Simulation summary

| Crystal | Space group | Functional | Result |
|---|---|---|---|
| AlZn2Zr2 | P4/mbm | r2SCAN | formation enthalpy -0.41 eV atom⁻¹ |
| SnAlAu2 | R-3m | r2SCAN | mean Bader effective charge Q_B of Au -1.19 e; mean Bader effective charge Q_B of Al 1.96 e; mean Bader effective charge Q_B of Sn 0.42 e |